{"formula": "H-terminated Si(100)-(2×1) with one H per dimer atom", "case": "reaction Si-H* + VCl4 → Si-VCl3* + HCl (ligand exchange on a hydrogen-ended surface), 1.18 nm² cell", "xc": "HSE06-D3(BJ)//r²SCAN+rVV10 with a ωB97M-V cluster correction", "remark": "not checked against measurements", "activation barrier relative to the adsorbed state [eV]": 1.38, "transition-state energy relative to the separated reactants [eV]": 0.93, "reverse barrier from the adsorbed products [eV]": 0.80, "overall barrier height, largest energy difference between any state and a later, higher one, counting desorption [eV]": 1.38}
{"formula": "α-cristobalite SiO2(101) surface with 4.9 single silanol groups/nm²", "case": "reaction O-H* + SnEt4 → O-SnEt3* + C2H6 (first ligand exchange), 1.63 nm² cell", "xc": "r²SCAN+rVV10", "remark": "this method missed its lab check on barriers", "energy barrier relative to the adsorbed reactants [eV]": 0.98, "transition-state energy relative to the separated reactants [eV]": 0.27, "reverse barrier from the adsorbed products [eV]": 2.04, "largest energy rise from any state to any later state along the reaction coordinate, including product desorption [eV]": 0.98}
{"formula": "otherwise bare GaAs(110)", "case": "reaction Cl* + H* → HCl(g) (recombinative desorption) at two bonded surface atoms (Ga-Cl and As-H), 1.35 nm² cell", "xc": "r²SCAN+rVV10", "remark": "this method missed its lab check on barriers", "E_act [eV]": 1.36, "reverse barrier from the adsorbed products [eV]": 0.37}
{"formula": "InP(001)-(2×2), H-covered", "case": "reaction In(CH3)3(g) + H* → In(CH3)2* + CH4(g) (exchange with a surface group; the molecule's C atom bonds to the surface group's H atom, and the rest of the molecule stays on the surface) at a surface P atom, one H on each dimer, 1.39 nm² cell", "xc": "r²SCAN+rVV10", "remark": "not checked against measurements", "activation barrier relative to the adsorbed state [eV]": 0.84, "transition-state energy relative to the separated reactants [eV]": -0.17, "reverse barrier from the adsorbed products [eV]": 1.74}
{"formula": "hydroxylated m-HfO2(001) with 7.6 bridging OH groups per nm²", "case": "reaction O-H* + MgCp2 → O-Mg(C5H5)* + CpH (first ligand exchange), 1.06 nm² cell", "xc": "HSE06-D3(BJ)//r²SCAN+rVV10", "remark": "r2SCAN+rVV10 missed its lab check on barriers; a higher saddle may lie on the way", "activation barrier relative to the adsorbed state [eV]": 0.39, "transition-state energy relative to the separated reactants [eV]": -1.01, "reverse barrier from the adsorbed products [eV]": 0.82}
{"formula": "Ge(111) whose top-layer Ge atoms each carry one F", "case": "etch step (*Ge)3GeF + H2O(g) → (*Ge)3Ge(OH) + HF(g) (H2O replacing F), 1.25 nm² cell", "xc": "r²SCAN+rVV10", "remark": "this method missed its lab check on barriers", "activation barrier relative to the adsorbed state [eV]": 0.65, "transition-state energy relative to the separated reactants [eV]": 0.08, "reverse barrier from the adsorbed products [eV]": 0.43, "maximum energy climb along the path through desorption, from any state to a later one [eV]": 0.72}
{"formula": "F-covered Ru(10-10) (4.4 F atoms per nm² on the terrace)", "case": "etch step *RuF2 + *F → RuF3(g) (the Ru is an adatom, and takes F from the terrace), 0.92 nm² cell", "xc": "r²SCAN+rVV10", "remark": "not checked against measurements; its electronic state is in doubt; r2SCAN+rVV10's magnetism here may be an artefact", "E_act [eV]": 0.10, "reverse barrier from the adsorbed products [eV]": 0.08}
{"formula": "H-terminated Si0.75Ge0.25(001)-(2×1) apart from the reaction site", "case": "reaction Ge2H6(g) → GeH3* + GeH3* (dissociative adsorption) at the two atoms of one dimer (bare Si and bare Si), 2.41 nm² cell", "xc": "r²SCAN+rVV10", "remark": "this method missed its lab check on barriers; a lower path may exist; a structure isn't fully relaxed; one random arrangement of the alloy", "activation barrier relative to the adsorbed state [eV]": 0.86, "transition-state energy relative to the separated reactants [eV]": 0.35, "overall energy barrier (largest rise from any state to a later one) [eV]": 0.86}
{"formula": "a-ZrSiO4", "case": "reaction Si-O + H2 → Si-H + H-O of one molecule with one Si-O bond, mean over 3 typical bonds", "xc": "r²SCAN on r²SCAN+rVV10 geometries", "remark": "barely checked against measurements; a learned potential made the glass; probably about 0.2 eV too low, to judge by coupled cluster on molecules; the search is unsure in glasses with a metal; at some sites the attacked bond doesn't fully break; at some sites it includes the molecule's move from another atom, where it may react more easily", "E_a (from the molecule's lowest state next to the bond) [eV]": 2.36}
{"formula": "(100) facet of HfF4", "case": "ligand transfer F* + SiI4 → I* + SiFI3, which hands I to a top Hf atom (originally bonded to 6 F), 1.52 nm² cell", "xc": "HSE06-D3(BJ)//r²SCAN+rVV10", "remark": "r2SCAN+rVV10 missed its lab check on barriers", "activation barrier relative to the adsorbed state [eV]": 0.96, "transition-state energy relative to the separated reactants [eV]": 0.17, "reverse barrier from the adsorbed products [eV]": 0.89}
{"formula": "clean Si(001)-2×1 with +1.5% in-plane biaxial strain", "case": "reaction Ga (adatom) + Si (top layer) → Ga (top layer) + Si (adatom) (an adatom's exchange into the top layer), 2.44 nm² cell", "xc": "HSE06-D3(BJ)//r²SCAN+rVV10", "remark": "not checked against measurements; a bare dimer is flat rather than buckled in some state; its electronic state is in doubt; on this stretched face a flat dimer may be lower", "forward activation energy, maximum minimum-to-transition-state rise [eV]": 1.42, "E_rev‡, largest minimum-to-saddle rise [eV]": 0.92}
{"formula": "fluorinated m-ZrO2(-111), F areal density 18.0 × 10¹⁴ cm⁻²", "case": "ligand transfer F* + B(CH3)3 → CH3* + BF(CH3)2, which hands CH3 to a top Zr atom (originally bonded to 5 F and 3 O), 1.33 nm² cell", "xc": "RPBE//r²SCAN+rVV10", "remark": "r2SCAN+rVV10 missed its lab check on barriers; the starting site has a lower form; the surface is metastable, as it has a lower form", "activation barrier relative to the adsorbed state [eV]": 1.70, "transition-state energy relative to the separated reactants [eV]": 1.98, "reverse barrier from the adsorbed products [eV]": 0.38, "maximum energy climb along the path through desorption, from any state to a later one [eV]": 1.98}